First-principles data

Q: What does r²SCAN on r²SCAN+rVV10 geometries give for a surface Cu atom (bonded to 8 Cu, and to Cl and Si of the adsorbate; 0.1 Å above the adsorbate-free surface's top heavy atom; one of 2 alike) beside reacted SiHCl3 (split into Cl2HSi (on Cu) and Cl (on Cu)) on bare Cu(100) slab (coverage 0.99 per nm²) (remark: other products may be lower)?
A: The Bader charge of Cu (ground state) is 0.11 e, the Bader charge of Cu (with the core hole, counting its charge) is 0.60 e and the range of the initial-state Cu 2p3/2 shifts over the like atoms (highest less lowest) is 0.28 eV.